DFT results

crystal & space group & functional & bulk modulus [GPa] \\
\hline
C$_{7}$H$_{3}$N$_{2}$NaO$_{6}$ & P3$_{1}$21, no. 152 & r2SCAN+rVV10 & 24 \\
V$_{2}$CAs & P6$_{3}$/mmc, no. 194 & r2SCAN & 216 \\
RuCoSr$_{2}$Si$_{2}$ & P$\bar{4}$m2, no. 115 & r2SCAN+rVV10 & 38 \\
H$_{3}$OF & Pnma, no. 62 & r2SCAN+rVV10 & 21 \\
Ga$_{3}$NiY$_{3}$Ge$_{2}$ & P$\bar{6}$2m, no. 189 & r2SCAN & 89 \\
Zn$_{4}$AgMg & F$\bar{4}$3m, no. 216 & r2SCAN & 88 \\
AgCaGe$_{2}$O$_{6}$ & C2/c, no. 15 & r2SCAN & 68 \\
InPdLa & P$\bar{6}$2m, no. 189 & r2SCAN & 80 \\
CdCoGd$_{4}$ & F$\bar{4}$3m, no. 216 & r2SCAN & 50 \\
InZr$_{4}$C$_{2}$ & R$\bar{3}$m, no. 166 & r2SCAN & 127 \\
Ba2Pt6GaAs & R-3m & r2SCAN & 114 \\
Nb$_{3}$CAs & Cmcm, no. 63 & r2SCAN & 207 \\